When NaPdGe (space group P4/nmm) is calculated with r2SCAN, the crystal density is 5.38 g/cm³, the energy relative to competing phases is -6 meV atom⁻¹, the atomisation energy per atom is 3.41 eV/atom and the electronic density of states at the Fermi level N(EF) is 0.31 per eV per atom. When ReAlSi (space group C2/m) is calculated with r2SCAN+rVV10, the crystal density is 9.96 g/cm³, the energy relative to competing phases is 32 meV atom⁻¹ and the atomisation energy per atom is 5.95 eV/atom.